Compound; Symmetry; Method; Remark; Alloy formation enthalpy from the C2 parent compounds Ag₂HgGeS₂Se₂ and Ag₂HgGeTe₂Se₂ [meV atom⁻¹]
Ag₄Hg₂Ge₂Te₃SSe₄; P1; HSE06; doubtful: it includes the strain energy of another functional's geometry; 9.891